Computed values

Crystal & Symmetry & System & expt. & Method & Result \\
\hline
c-BN & - & (110)-oriented surface, 19.1 Å thick film & BN (cubic, F-43m): electron affinity = -0.3 eV & DFT-r2SCAN & electron affinity 3.80 eV \\
BaSr$_{3}$Zr$_{2}$Sn$_{2}$O$_{12}$ & I4mm & - & - & PBE0+D3(BJ) & calculated band gap 5.06 eV \\